DFT results

Within HSE06, the F_{O} defect (2-fold site) in alpha-sodium metavanadate (1/24 substitution) is found to have an a of 10.74 Å, a b of 9.725 Å, a c of 5.892 Å, an avg. dopant–NN distance (2 neighbors) of 1.941 Å and a lattice volume change on a per-atom basis of 1.151 %.

Within rev-vdW-DF2, Ga6AlInSe4S4 (Cm) is found to have a ΔH_f of -0.66 eV per atom.

Within rSCAN, the Cl_{S} defect (site 1 of 2) in Ag2In2S3Se (C2) (1/12 substitution) is found to have a calculated largest E_g near the Fermi energy of 0.649 eV and a calculated HOMO-LUMO energy gap ΔE_HL of 0.000 eV.

Within PBEsol, the (111) surface of EuPd3 (Pm-3m) (4.7 Å film) is found to have an electron work function of 3.71 eV.